Simulation summary

r2SCAN+rVV10 with spin-orbit coupling run on Bi2Pb4O7 (space group C2/m, monoclinic), element: Bi finished: field gradient Vzz at Bi = -51.49 10²¹ V/m², asymmetry η of the gradient at Bi = 0.25, quadrupole coupling of ²⁰⁹Bi = 525.45 MHz, frequency of ²⁰⁹Bi's highest NQR line = 87.14 MHz